Computed values

According to DFT-PBEsol, Re$_3$Ga (Fm$\bar{3}$m) (remark: without LO-TO splitting) has an ω$_{max}$(Γ) of 203 cm^-1.
According to DFT-HSE06, Ru$_2$HfGe$_2$ (I4/mmm) (remark: without LO-TO splitting) has an ω$_{max}$(Γ) of 325 cm^-1.
According to MACE-MPA-0 (machine-learned potential), YFe$_2$GeSi (I4mm) (biaxial ε$_∥$ = +1.5%, (001) plane) (remark: without LO-TO splitting) has an ω$_{max}$(Γ) of 329 cm^-1.
At the DFT (LDA) level, N$_3$Cl (Cmc2$_1$) (remark: without LO-TO splitting) shows an ω$_{max}$(Γ) of 2194 cm^-1.